Simulation summary

Compound; Symmetry; Functional; m_e* [mₑ]
Mg4CdS4Te; I4/m; r²SCAN; 0.35